DFT results

Crystal	System	Theory	Remark	Result
low-density amorphous InGaZnO4 (5.24 g/cm³)	In atom (bonded to 4 O; 2.64 Å from the defect) at an O vacancy holding two H (charge 0; as two H on metals; the missing O was bonded to 1 In, 1 Ga and 1 Zn; nearest metals Ga at 1.7 Å, Zn at 2.0 Å, In at 2.6 Å, Zn at 3.0 Å and In at 3.6 Å)	r2SCAN meta-GGA	such values missed their lab check, which had only other elements; a learned potential made the glass; includes a lasting rearrangement of the glass	¹¹⁵In C_Q 419 MHz; electric field gradient asymmetry parameter 0.47
amorphous In-Ga-Zn oxide (In:Ga:Zn = 2:1:3)	In atom (bonded to 5 O; 3.56 Å from the defect) at an O vacancy with two H 3.6 and 3.9 Å away (charge +2; as one H on metal and a hydroxyl; the missing O was bonded to 1 In and 3 Zn; the metals nearest to the vacant site are Zn at 1.7 Å, Zn at 2.2 Å, Zn at 2.2 Å, In at 2.5 Å and Zn at 3.0 Å)	r2SCAN meta-GGA	such values missed their lab check, which had only other elements; a learned potential made the glass	¹¹⁵In C_Q 178 MHz; electric field gradient asymmetry parameter 0.57
amorphous indium gallium zinc oxide with an atomic ratio of In:Ga:Zn = 3:1:1	In atom (bonded to 5 O; 2.71 Å from the defect) at interstitial H (charge +1; as a hydroxyl; nearest metals In at 2.3 Å, In at 2.6 Å, In at 2.7 Å, In at 2.9 Å and In at 3.3 Å)	r2SCAN meta-GGA	such values missed their lab check, which had only other elements; a learned potential made the glass; includes a lasting rearrangement of the glass	¹¹⁵In C_Q -230 MHz; electric field gradient asymmetry parameter 0.54
In-Ga-O in the amorphous phase (In:Ga at. ratio 2:1)	In atom (bonded to 5 O; to 6 O without the defect; 2.54 Å from the defect) at an O vacancy holding one H (charge +1; as H on metal; the missing O was bonded to 4 In; nearest metals In at 2.1 Å, In at 2.1 Å, In at 2.4 Å, In at 2.5 Å and Ga at 3.4 Å)	HSE06 on r2SCAN geometries	such values missed their lab check, which had only other elements; a learned potential made the glass	¹¹⁵In C_Q 335 MHz
In-Zn-O in the amorphous phase (In:Zn at. ratio 1:2)	In atom (neighbours O at 2.08, 2.10, 2.11 and 2.16 Å; H at 1.83 Å; nearest metal Zn at 2.85 Å; 1.83 Å from the defect) at interstitial H (charge -1; as H on metal; nearest metals In at 1.8 Å, Zn at 1.9 Å, Zn at 2.1 Å, In at 2.9 Å and In at 2.9 Å)	r2SCAN meta-GGA	such values missed their lab check, which had only other elements; a learned potential made the glass; usually not the lowest form at this charge	¹¹⁵In C_Q 234 MHz; electric field gradient asymmetry parameter 0.29
amorphous In-Zn oxide (In:Zn = 1:1)	In atom (with a share of the trapped electrons; neighbours O at 2.08, 2.12, 2.47 and 2.56 Å; nearest metal Zn at 2.54 Å; 1.86 Å from the defect) at an O vacancy holding one H (charge -1; as H on metal; the missing O was bonded to 1 In and 2 Zn; nearest metals Zn at 1.7 Å, In at 1.9 Å, Zn at 2.0 Å, Zn at 3.1 Å and Zn at 3.4 Å)	r2SCAN meta-GGA	such values missed their lab check, which had only other elements; a learned potential made the glass; it may ionize in a larger cell; metals trap two of the electrons, and in HSE06 such forms are almost never as stable as charge +1	¹¹⁵In C_Q -447 MHz; electric field gradient asymmetry parameter 0.77
amorphous indium gallium zinc oxide with an atomic ratio of In:Ga:Zn = 3:1:2	In atom (bonded to 5 O; 2.81 Å from the defect) at interstitial H (charge -1; as a hydroxyl; nearest metals Zn at 2.6 Å, In at 2.8 Å, Ga at 2.8 Å, In at 2.8 Å and Zn at 2.9 Å)	HSE06 on r2SCAN geometries	such values missed their lab check, which had only other elements; a learned potential made the glass; it may ionize in a larger cell; metals trap two of the electrons, and in HSE06 such forms are almost never as stable as charge +1	¹¹⁵In C_Q 136 MHz
amorphous indium gallium zinc oxide with an atomic ratio of In:Ga:Zn = 3:2:1	In atom (with a share of the trapped electrons; neighbours O at 2.21, 2.26, 2.34 and 2.54 Å; nearest metal Ga at 3.19 Å; 1.75 Å from the defect) at an O vacancy (charge 0; the missing O was bonded to 1 In, 1 Ga and 1 Zn; nearest metals In at 1.8 Å, Ga at 2.5 Å, Zn at 2.6 Å, Zn at 2.7 Å and In at 3.3 Å)	r2SCAN meta-GGA	such values missed their lab check, which had only other elements; a learned potential made the glass; it may ionize in a larger cell	¹¹⁵In C_Q -236 MHz; electric field gradient asymmetry parameter 0.46
amorphous indium gallium zinc oxide with an atomic ratio of In:Ga:Zn = 2:1:2	In atom (bonded to 6 O; to 5 O without the defect; 3.92 Å from the defect) at an O vacancy (charge 0; the missing O was bonded to 2 In and 1 Zn; nearest metals In at 1.9 Å, Zn at 2.3 Å, Zn at 2.6 Å, In at 2.7 Å and Zn at 3.2 Å)	LAK on r2SCAN geometries	such values missed their lab check, which had only other elements; a learned potential made the glass; it may ionize in a larger cell	¹¹⁵In C_Q 202 MHz
In-Ga-O in the amorphous phase (In:Ga at. ratio 1:1)	In atom (bonded to 6 O; 2.78 Å from the defect) at interstitial H (charge -1; as a hydroxyl; nearest metals In at 2.4 Å, Ga at 2.6 Å, In at 2.8 Å, Ga at 3.1 Å and Ga at 3.3 Å)	HSE06 on r2SCAN geometries	such values missed their lab check, which had only other elements; a learned potential made the glass; metals trap two of the electrons, and in HSE06 such forms are almost never as stable as charge +1	¹¹⁵In C_Q -225 MHz
In-Ga-O in the amorphous phase (In:Ga at. ratio 3:1)	In atom (bonded to 6 O; 3.74 Å from the defect) at interstitial H (charge +1; as a hydroxyl; nearest metals Ga at 2.2 Å, In at 2.6 Å, In at 3.0 Å, Ga at 3.1 Å and In at 3.2 Å)	LAK on r2SCAN geometries	such values missed their lab check, which had only other elements; a learned potential made the glass	¹¹⁵In C_Q 208 MHz
amorphous In2O3 (a-In2O3)	In atom (bonded to 6 O; 3.95 Å from the defect) at an O vacancy with one H 2.6 Å away (charge -1; as H on metal; the missing O was bonded to 4 In; the metals nearest to the vacant site are In at 1.8 Å, In at 2.1 Å, In at 2.3 Å, In at 3.0 Å and In at 3.9 Å)	LAK on r2SCAN geometries	such values missed their lab check, which had only other elements; a learned potential made the glass; it may ionize in a larger cell; metals trap two of the electrons, and in HSE06 such forms are almost never as stable as charge +1	¹¹⁵In C_Q -137 MHz
In-Zn-O in the amorphous phase (In:Zn at. ratio 2:1)	In atom (bonded to 5 O; to 6 O without the defect; 2.83 Å from the defect) at an O vacancy (charge 0; the missing O was bonded to 4 In; nearest metals In at 1.4 Å, In at 2.0 Å, In at 2.4 Å, In at 2.8 Å and Zn at 3.7 Å)	HSE06 on r2SCAN geometries	such values missed their lab check, which had only other elements; a learned potential made the glass	¹¹⁵In C_Q -85 MHz
amorphous In-Ga-Zn oxide (In:Ga:Zn = 2:1:1)	In atom (bonded to 5 O at 2.00 to 2.36 Å), defect-free, quenched sample 8	LAK on r2SCAN geometries	such values missed their lab check, which had only other elements; a learned potential made the glass	¹¹⁵In C_Q -219 MHz
amorphous In-Ga-Zn oxide (In:Ga:Zn = 10:1:1)	In atom (with a share of the trapped electrons; neighbours O at 2.09, 2.13, 2.20 and 2.20 Å; nearest metal In at 2.88 Å; 2.76 Å from the defect) at interstitial H (charge -1; as a hydroxyl; nearest metals In at 2.7 Å, In at 2.8 Å, In at 2.8 Å, In at 3.0 Å and In at 3.0 Å)	LAK on r2SCAN geometries	such values missed their lab check, which had only other elements; a learned potential made the glass; metals trap two of the electrons, and in HSE06 such forms are almost never as stable as charge +1; includes a lasting rearrangement of the glass	¹¹⁵In C_Q 224 MHz; electric field gradient asymmetry parameter 0.66
In-Ga-O in the amorphous phase (In:Ga at. ratio 1:5)	In atom (bonded to 6 O; 4.00 Å from the defect) at an O vacancy holding one H (charge -1; as H on metal; the missing O was bonded to 3 Ga; nearest metals Ga at 1.6 Å, Ga at 1.8 Å, Ga at 2.5 Å, Ga at 3.4 Å and Ga at 3.6 Å)	LAK on r2SCAN geometries	such values missed their lab check, which had only other elements; a learned potential made the glass; metals trap two of the electrons, and in HSE06 such forms are almost never as stable as charge +1; the sign means little, as η is near 1	¹¹⁵In C_Q 209 MHz